Computed values

| compound | symmetry | theory | Drude plasma energy (mean over directions) [eV] | Drude plasma energy (in the basal plane) [eV] | Drude plasma energy (along c) [eV] | resistivity times mean free path, ρλ (mean over directions) [10⁻¹⁶ Ω m²] | resistivity times mean free path, ρλ (in the basal plane) [10⁻¹⁶ Ω m²] | resistivity times mean free path, ρλ (along c) [10⁻¹⁶ Ω m²] |
|---|---|---|---|---|---|---|---|---|
| Al2AgNiRu | I4mm | r2SCAN | 4.988 | 5.151 | 4.644 | 12.17 | 10.86 | 16.06 |